monoclinic CuAsO₄ (C2/m) by rev-vdW-DF2 (remark: doubtful) → electron band mass 6.73 m₀